Simulation summary

When RbHgBiBr6 (P312) is calculated with DFT (PBEsol), the E_f is -1.01 eV/atom.

When GaAl2AsSb2 (I-4m2) is calculated with PET-OMAD-S+D3(BJ) (machine-learned potential), the E_f is -0.13 eV/atom.

We ran DFT-LDA on CoPt4Ni2Cu (P4mm) (remark: doubtful: it includes the strain energy of another functional's geometry) and found that its E_f is -0.08 eV/atom.

When HfTiNbTe6 (Cm) is calculated with r2SCAN+D3(BJ), the E_f is -0.74 eV/atom.

When Sr2CaV2O8 (Cm) is calculated with DFT-LDA (remark: doubtful: it includes the strain energy of another functional's geometry), the E_f is -3.27 eV/atom.

When SiSbTe3 (R-3) is calculated with DFT-LDA (remark: doubtful: it includes the strain energy of another functional's geometry), the E_f is -0.08 eV/atom.

When TiTe2 (P6_3mc) is calculated with rVV10, the E_f is -0.64 eV/atom. In the lab, TiTe2 (P-3m1) shows a formation enthalpy of -50.9 kcal/mol.

We ran rev-vdW-DF2 on TiHfPt2Se8 (P2/m) and found that its E_f is -0.72 eV/atom.

We ran rev-vdW-DF2 on Sn4S4Te3Se (Pm) and found that its E_f is -0.30 eV/atom.

We ran HSE06 hybrid DFT on Sc4Mn4PbSi3 (I4mm) and found that its E_f is -0.49 eV/atom.

When FePt4 (I4/m) is calculated with DFT-LDA (remark: doubtful: it includes the strain energy of another functional's geometry), the E_f is -0.06 eV/atom.

We ran MACE-MPA-0 (machine-learned potential) on Sc3O (R-3c) and found that its E_f is -1.53 eV/atom.